Calculated properties

tetragonal Pd2La3B2N3 (I4/mmm, #139) by r2SCAN → reflectance dip wavelength 560 nm, minimum reflectance of the dip 21 %